[r2SCAN+rVV10] (111)-oriented TiN with one NH on every N site of the next growth layer, B atom (in BCl2; bonded to 2 Cl, and to N of the surface) of the adsorbed product of the step N-H* + BCl3 → N-BCl2* + HCl, coverage 1.08 per nm² (remark: an idealized termination; the product may have lower forms): length of the B–Cl bond = 1.82 Å, bond length between adsorbate B and surface N = 1.37 Å, perpendicular height above the outermost heavy atom of the adsorbate-free substrate = 1.5 Å